Computed values

GaSb (#216), Te_Sb substitutional defect at a 90° Shockley partial with Ga core, Burgers vector 1/6⟨112⟩, line along ⟨110⟩, glide plane (111), core structure: glide set, with the double-period reconstruction, one defect per 17.3 Å of line; DFT-r2SCAN; distance from Te to its nearest atom (in the bulk, charge +1) 2.76 Å; Löwdin charge of Te (in the bulk, charge +1) 0.28 e